Computed values

We ran PBEsol+DMFT on Nb2CrFe3 in P63/mmc, No. 194 (+2.4% uniaxial strain along [0001], other dimensions held) and found that its maximum dynamically screened moment of a d shell in the paramagnetic state is 0.535 Bohr magnetons, its largest instantaneous d-shell magnetic moment is 2.051 Bohr magnetons and its quasiparticle mass enhancement 1/Z is 1.534.
When Be2CuGaTe4 in I-42m is calculated with HSE06, the lattice parameter a is 5.828 Å, the cell parameter along the c axis is 11.70 Å, the theoretical density is 5.529 g/cm^3 and the nearest-neighbor distance averaged over all atoms is 2.497 Å.